DFT results

compound & symmetry & case & functional & remark & result & measured \\
\hline
scandium sesquiselenide (Sc2Se3) & #70 & (001) plane strained biaxially by +2%, remaining dimensions unchanged & GLLB-SC & - & computed electronic band gap 1.8 eV & unstrained Sc2Se3 (Fddd): band gap 2.13 eV \\
Sc5 Se1 Te4 & #166 & - & PBEsol & - & density of states N(E) averaged over approximately E_F ± 0.2 eV 0.694 states/eV per atom; Hill shear modulus 33.60 GPa; aggregate Young's modulus Y (VRH) 87.42 GPa; elastic stiffness c11 115.6 GPa; elastic stiffness c12 40.89 GPa; elastic stiffness c13 61.94 GPa & - \\
Cs2 Pd1 Se2 & #71 & - & CAM-B3LYP & - & computed electronic band gap 4.8 eV & - \\
C2 N2 Se1 & #64 & external pressure of 8 GPa & r2SCAN+D3(BJ) & - & lowest zone-center optical phonon frequency (negative if imaginary) -31.67 1/cm & - \\
Pb3 S4 Sn1 & #65 & external pressure of 3 GPa & r2SCAN & - & average volume per atom 25 Å³/atom & - \\
PbGeSi4N8 & I-4 & - & PBEsol & - & lowest zone-center optical phonon frequency (negative if imaginary) 111.2 1/cm & - \\
Al2 Ba1 O6 Sn1 & #123 & - & WC & - & computed electronic band gap 0.0 eV & - \\
Pb3Sn2HgSe6 & C2/m & - & r2SCAN & - & computed electronic band gap 0.2 eV & - \\
S5 Ta1 Te3 W3 & #156 & - & r2SCAN+D3(BJ) & - & formation energy -0.7 eV per atom & - \\
Al5 Ir1 Ni3 Ru1 & #2 & ordered P-1 structure with 67% unlike-atom pairs & PBEsol & - & longitudinal sound speed in the polycrystalline material 5.939 km s⁻¹; polycrystalline transverse sound velocity 3.129 km s⁻¹; elastic Debye temperature θ_D 438.3 K & - \\
neon (Ne) & #225 & - & rVV10 & doubtful: two programs disagree under rVV10 & average volume per atom 17 Å³/atom & - \\
In2Se3S2 & Cm & - & PET-OMAD-S (machine-learned potential) & - & average volume per atom 25 Å³/atom & - \\
Ba1 Nb1 S3 & #221 & - & r2SCAN & - & average volume per atom 23 Å³/atom & - \\
Au2 Sb1 Sn1 & #123 & +1.6% strain applied along the [110] axis & HSE06 & - & density of states N(E) averaged over approximately E_F ± 0.2 eV 0.391 states/eV per atom; mean carrier speed at the Fermi energy 12.54 10⁵ m/s & - \\
Mo3 Pt2 W3 & #115 & - & PET-OMat-S (machine-learned potential) & - & formation energy -0.1 eV per atom & - \\
helium (He) & #229 & external pressure of 2 GPa & HSE06+D3 & - & computed electronic band gap 20.6 eV & - \\
Ge1 Ru1 Ta1 & #187 & - & LDA & - & density of states N(E) averaged over approximately E_F ± 0.2 eV 0.475 states/eV per atom; mean carrier speed at the Fermi energy 6.088 10⁵ m/s & - \\
Ag2 Ba1 Se2 Si1 Te2 & #42 & - & HSE12s & - & computed minimum direct band gap 1.441 eV & - \\
PdCo3SiGe3 & Cm & - & MACE-MPA-0 (machine-learned potential) & - & Hill shear modulus 49.44 GPa; aggregate Young's modulus Y (VRH) 132.2 GPa; Poisson's ratio (Voigt–Reuss–Hill average) 0.336; longitudinal sound speed in the polycrystalline material 5.011 km s⁻¹; polycrystalline transverse sound velocity 2.488 km s⁻¹; elastic Debye temperature θ_D 347.0 K & - \\
Co2 Ta1 V1 & #11 & external pressure of 4 GPa & PBEsol & - & density of states N(E) averaged over approximately E_F ± 0.2 eV 0.772 states/eV per atom & - \\
Au2 Ga2 Pd3 & #12 & -3% strain applied along the [001] axis & r2SCAN & doubtful: the cells may differ in a second way, such as a distortion that only some of them made, so their differences needn't come from the stated change & average volume per atom 16 Å³/atom & - \\
La2 Nb2 O9 Pb1 & #139 & using the BaLa2Nb2O9 cell parameters & HSE06 & - & mean nearest-neighbor separation 2.115 Å; avg. NN distance at the Pb site (12 neighbors) 2.802 Å & - \\
C1 Cr1 N1 Ti3 & #38 & up-up-down spin configuration & WC & - & density of states N(E) averaged over approximately E_F ± 0.4 eV 0.597 states/eV per atom; spin polarization P close to the Fermi level -0.69 %; maximum local spin moment 0.414 μ_B & - \\
Ca1 Cr1 Mg2 Se4 & #69 & - & HSE06 & not the ground state & maximum local spin moment 3.689 μ_B & - \\